First-principles data

formula	symmetry	system	method	remark	ΔH<sub>f</sub> [eV atom⁻¹]
Ti<sub>2</sub>TaCu<sub>6</sub>	P6/mmm, no. 191	-	r2SCAN+SOC	doubtful: it includes the strain energy of another functional's geometry	-0.07
TaMo<sub>5</sub>W<sub>3</sub>	Imm2, no. 44	-	TM	doubtful: it includes the strain energy of another functional's geometry	-0.06
Y4ScSe4	I4/m	-	DFT-PBEsol	-	-1.59
Sc<sub>2</sub>ZrN<sub>3</sub>	Immm, no. 71	-	r2SCAN+D3(BJ)	-	-2.24
Cd<sub>2</sub>Sn<sub>2</sub>PSb<sub>3</sub>	C2, no. 5	-	PET-OMAD-S (machine-learned potential)	-	-0.01
ilmenite-type SnTiO<sub>3</sub>	-	free-standing 2D crystal, 1 layer	DFT-HSE06	doubtful: it includes the strain energy of another functional's geometry	-2.47
W<sub>3</sub>Ag	Immm, no. 71	-	DFT-r2SCAN	-	0.61
V3WCo4Ge4	Pm	-	SOGGA	doubtful: it includes the strain energy of another functional's geometry	-0.35